Calculated properties

When Tl₂CsSb₂Cl₉ in #164 is calculated with r²SCAN+rVV10 shifted to the HSE06 gap, the direct absorption onset at α = 1 μm⁻¹ is 2.89 eV, the calculated absorption onset relative to the band gap is 0.22 eV, the direct absorption onset at α = 10 μm⁻¹ is 3.10 eV, the direct optical absorption coefficient α at λ = 589 nm is 0.00 per μm and the ideal solar conversion efficiency of a 0.5 micron thick PV cell without phonon-assisted absorption is 5.3 %. We ran r2SCAN on AlZn₂Au₄Mg in #166 and found that its absorptive part of the interband relative permittivity at 0.5 eV is 33, its absorptive part of the interband relative permittivity at 0.75 eV is 24, its absorptive part of the interband relative permittivity at 1 eV is 22, its absorptive part of the interband relative permittivity at 1.25 eV is 23, its absorptive part of the interband relative permittivity at 1.5 eV is 23 and its absorptive part of the interband relative permittivity at 2 eV is 23. We ran r2SCAN on Ca₂CmTaO₆ in #7 and found that its electron density-of-states effective mass is 1.5 m0, its effective density of states for electrons at T = 300 K is 4.7e+19 per cm³, its ΔE to next CB (same spin) is 0.12 eV, its energy of the opposite-spin conduction band minimum above the CBM is 0.42 eV, its effective hole mass is 17 m0 and its m_h* (DOS) is 7.5 m0. We ran r²SCAN+U on MoO₅P in #2 and found that its conduction-band effective mass 5° off the ac-plane normal is 1.2 m0 and its effective electron mass at 5° to the a direction is 1.4 m0. We ran r²SCAN+rVV10 on BaZnGeSe4 in Ama2 and found that its mean atomic volume is 29 Å³/atom. When GdNaGeO₄ in #62 is calculated with r2SCAN, the second-order elastic constant C44 is 40.5 GPa, the second-order elastic constant C55 is 47.1 GPa and the second-order elastic constant C66 is 44.7 GPa. We ran r2SCAN on YFeCo2 in R-3m and found that its Co magnetic moment is 1.64 Bohr magnetons. When Ir₃FeZr₂ in #166 is calculated with r2SCAN, the mean atomic volume is 16 Å³/atom.